Calculated properties

Crystal  Symmetry  Method  Result  lab value
Mn4O24P7  P-1  r²SCAN+U  mean Bader basin volume V_Bader of Mn 7.7 Å3; mean Bader basin volume V_Bader of P 2.8 Å3; mean Bader basin volume V_Bader of O 15.1 Å3  -
F6LiPd  R-3  DFT-HSE06  computed band-gap energy 0.90 eV  -
TiNi2Pd3  Cmmm  DFT-r2SCAN  dNN(Ni–Pd) 2.62 Å; dNN(Ti–Pd) 2.66 Å  -
Ga8Pt3Sr3  Immm  DFT-r2SCAN  reflectance at a wavelength of 450 nm 52 %; reflectance at a wavelength of 550 nm 57 %; reflectance at a wavelength of 633 nm 59 %; reflectance at a wavelength of 650 nm 59 %  -
IrP3Si3  P1  r²SCAN + spin-orbit coupling  valence-band spin-splitting energy 47 meV; conduction-electron spin splitting 30 meV  -
AlGaLaPt2  P4/nmm  DFT-r2SCAN  mean Bader basin volume V_Bader of La 21.1 Å3; mean Bader basin volume V_Bader of Pt 27.4 Å3; mean Bader basin volume V_Bader of Ga 13.9 Å3; mean Bader basin volume V_Bader of Al 7.5 Å3  -
Br6CsLiNp  P-31c  r²SCAN+U  asymmetry parameter of the electric field gradient at Br 0.59; size of the Br NMR quadrupolar coupling CQ 80.2 MHz; maximum bromine nuclear quadrupole resonance (NQR) frequency 42.4 MHz  -
BeCdSn2As4  I-42m  r²SCAN+rVV10  B0 64 GPa  -
Rb2BeGeBr6  R3  r²SCAN+rVV10  size of the Ge NMR quadrupolar coupling CQ 26.2 MHz; maximum germanium nuclear quadrupole resonance (NQR) frequency 4.37 MHz  -
AlBaCuPt  R3m  DFT-r2SCAN  400–700 nm absorption cross section per volume of a sphere in water in the small-particle limit 31 μm²/μm³; 700–1350 nm absorption cross section per volume of a sphere in water in the small-particle limit 6.1 μm²/μm³  -
Co2F8LiTl  Cmmm  DFT-HSE06  computed band-gap energy 2.36 eV  -
AgCuIn2Se2Te2  C2  r²SCAN+rVV10  electron occupation of the 5p subshell per indium atom 1.6; electron occupation of the 5s subshell per tellurium atom 1.7; mean energy of the filled tellurium 5s states measured from the valence band edge -11.45 eV; electron occupation of the 5p subshell per tellurium atom 4.5; mean energy of the filled tellurium 5p states measured from the valence band edge -2.90 eV; electron occupation of the 4p subshell per selenium atom 4.7  -
InLa12Si5  Immm  DFT-r2SCAN  magnetic moment at the In site -0.04 Bohr magnetons  -
AuGaV6  Pm-3  DFT-r2SCAN  mean Bader basin volume V_Bader of V 12.2 Å3; mean Bader basin volume V_Bader of Au 22.5 Å3; mean Bader basin volume V_Bader of Ga 18.1 Å3  -
CaHPO4·2H2O  Cc  r²SCAN+rVV10  rigidity modulus 22.8 GPa; E 60.2 GPa; Poisson's ratio (μ) 0.32; density 2.40 g/cc; B 55.1 GPa; universal anisotropy index A^U 1.1  shear modulus 24 GPa (powder, isotropic compact, extrapolated from high pressure to full density, ultrasonic wave propagation), Young's modulus 63.3 GPa (powder, isotropic compact, extrapolated from high pressure to full density, ultrasonic wave propagation), Poisson's ratio 0.31 (ultrasonic), density 2.32 g/cm³ (brushite), bulk modulus 55 GPa (ultrasonic)
Al5LaRh2  Immm  DFT-r2SCAN  hyperbolic bandwidth 0.00 eV; mean imaginary part of the interband dielectric function from 800 to 2500 nm 35  -